Calculated properties

reduced-density amorphous InGaZnO4 (ρ = 4.75 g cm⁻³), In atom (bonded to 5 O; 3.61 Å from the defect) at interstitial H (charge -1; as H on metal; nearest metals In at 1.8 Å, Ga at 2.8 Å, In at 3.1 Å, In at 3.1 Å and Zn at 3.2 Å)
functional: r2SCAN
remark: not checked against measurements; a learned potential made the glass; usually not the lowest form at this charge; without the cell's charged background, about 0.2 eV higher per unit of positive charge; with the core hole its sign may differ
initial-state chemical shift of the In 1s binding energy from its mean in the defect-free film: 0.44 eV
initial-state ΔBE(In 1s) vs. the same atom without the defect: -0.06 eV